| Compound | Space group | Case | Method | Remark | Result |
|---|---|---|---|---|---|
| MoTaTe4 | P-6m2, #187 | -1% biaxial strain in the (0001) plane | rev-vdW-DF2 | - | density of states within about 0.2 eV of the Fermi level 0.591 states/eV per atom; energy relative to the unstrained cell 2.462 meV/atom; mean in-plane stress, positive in tension -1.443 GPa |
| Li2AuAgSn2 | P-6m2, #187 | +2% biaxial strain in the (0001) plane, other dimensions held | PBE | - | density of states within about 0.2 eV of the Fermi level 0.270 states/eV per atom |
| TiSeTe | - | sheet, on the lattice of HfSeTe | LDA (VWN) | - | density of states within about 0.2 eV of the Fermi level 0.269 states/eV per atom |
| Hf2NbN2 | R3m, #160 | - | LDA | - | density of states within about 0.2 eV of the Fermi level 0.372 states/eV per atom |
| TiNb2MoN4 | P3m1, #156 | +1% biaxial strain in the (11-20) plane | optB88-vdW | - | density of states within about 0.2 eV of the Fermi level 0.398 states/eV per atom |
| Cd2In | I4/mmm, #139 | - | PBE+D3(BJ) | - | density of states within about 0.2 eV of the Fermi level 0.356 states/eV per atom; mean Fermi velocity 12.24 10⁵ m/s |
| ZnIn2PbO6 | P-6m2, #187 | - | PBEsol | - | density of states within about 0.2 eV of the Fermi level 0.234 states/eV per atom |
| Ta2SiS2 | R-3m | -0.5% biaxial strain in the (0001) plane | PBE | - | density of states within about 0.2 eV of the Fermi level 0.347 states/eV per atom |
| MoRu5 | Cm, #8 | - | r²SCAN | - | density of states within about 0.2 eV of the Fermi level 0.837 states/eV per atom |
| dyscrasite (Ag3Sb) | Pmm2, #25 | -2% biaxial strain in the (100) plane | PW91 | - | density of states within about 0.2 eV of the Fermi level 0.284 states/eV per atom |
| Ti2W2Cu | Cm, #8 | +2% uniaxial strain along [010] | PBEsol | - | density of states within about 0.2 eV of the Fermi level 1.007 states/eV per atom; energy relative to the unstrained cell 2.017 meV/atom; uniaxial stress, positive in tension 2.324 GPa |
| CoNiGeSi | Pmn21, #31 | on the lattice of NiPtGeSi | PBEsol | - | density of states within about 0.2 eV of the Fermi level 0.453 states/eV per atom |
| TaPbS2 | P63/mmc | -0.8% biaxial strain in the (0001) plane | SCAN | doubtful | density of states within about 0.2 eV of the Fermi level 0.363 states/eV per atom |
| HfZrC2 | R-3m | - | PBE | - | density of states within about 0.2 eV of the Fermi level 0.145 states/eV per atom |
| NiSi | Pmmn, #59 | -4.5% uniaxial strain along [001] | MS2 | - | density of states within about 0.2 eV of the Fermi level 0.249 states/eV per atom; mean Fermi velocity 6.105 10⁵ m/s; energy relative to the unstrained cell 33.47 meV/atom; uniaxial stress, positive in tension -22.50 GPa |
| ScBN2 | P-6m2 | on the lattice of AlBN2 | vdW-DF-cx | - | density of states within about 0.2 eV of the Fermi level 0.412 states/eV per atom |
| PdAuSn8 | C222 | - | PBE | doubtful | density of states within about 0.2 eV of the Fermi level 0.415 states/eV per atom |
| In4N3As | Pmm2, #25 | at 20 GPa | LDA | - | density of states within about 0.2 eV of the Fermi level 0.089 states/eV per atom |
| MoW | Cmm2, #35 | - | SCAN | - | density of states within about 0.2 eV of the Fermi level 0.486 states/eV per atom |
| rock-salt ZrN | - | +1.5% biaxial strain in the (110) plane | r²SCAN | - | density of states within about 0.2 eV of the Fermi level 0.331 states/eV per atom; mean Fermi velocity 10.11 10⁵ m/s; energy relative to the unstrained cell 8.538 meV/atom; mean in-plane stress, positive in tension 7.272 GPa |
| Sn2SeTe3 | Pm, #6 | - | r²SCAN | doubtful | density of states within about 0.2 eV of the Fermi level 0.110 states/eV per atom |
| Cd4S2SeTe | Pmm2, #25 | at 4.5 GPa | LDA | - | density of states within about 0.2 eV of the Fermi level 0.182 states/eV per atom |
| AuBiS2 | P3m1 | - | rev-vdW-DF2 | - | density of states within about 0.2 eV of the Fermi level 0.274 states/eV per atom; mean Fermi velocity 4.979 10⁵ m/s |
| L11 PtPd | - | at 3 GPa | PBEsol | - | density of states within about 0.2 eV of the Fermi level 1.828 states/eV per atom; mean Fermi velocity 3.543 10⁵ m/s |
| Cu2SbBr | R-3m | - | PBEsol | - | density of states within about 0.2 eV of the Fermi level 0.342 states/eV per atom; mean Fermi velocity 6.914 10⁵ m/s |
| Ca2AuAgSb4 | P-4m2 | on the lattice of La2AuAgSb4 | r²SCAN | - | density of states within about 0.2 eV of the Fermi level 0.557 states/eV per atom |
| CaIrO3 | Cmcm, #63 | at 4 GPa | PBEsol | doubtful | density of states within about 0.2 eV of the Fermi level 0.579 states/eV per atom; largest spin moment on one atom 0.237 μB |
| 3R-NbS2 | R3m | - | LDA | - | density of states within about 0.2 eV of the Fermi level 0.858 states/eV per atom; mean Fermi velocity 2.547 10⁵ m/s; shear modulus (Hill average) 32.42 GPa; Young's modulus (Hill average) 82.84 GPa; elastic constant C11 193.9 GPa; elastic constant C12 67.12 GPa |
| BaSrTa2O6 | P4/mmm | - | PBEsol | doubtful | density of states within about 0.2 eV of the Fermi level 0.234 states/eV per atom |
| TaTiSi | F-43m, #216 | - | PBEsol | - | density of states within about 0.2 eV of the Fermi level 1.088 states/eV per atom; mean Fermi velocity 3.140 10⁵ m/s; spin polarisation near the Fermi level -34.82 %; largest spin moment on one atom 1.023 μB |
| fluorite-type CoSi2 | Fm-3m | -2% biaxial strain in the (001) plane | RPBE | - | density of states within about 0.2 eV of the Fermi level 0.361 states/eV per atom; mean Fermi velocity 7.083 10⁵ m/s; energy relative to the unstrained cell 6.138 meV/atom; mean in-plane stress, positive in tension -3.729 GPa |
| MgCuO2 | P-6m2 | - | LDA | - | density of states within about 0.2 eV of the Fermi level 0.380 states/eV per atom; mean Fermi velocity 3.306 10⁵ m/s; spin polarisation near the Fermi level 6.81 % |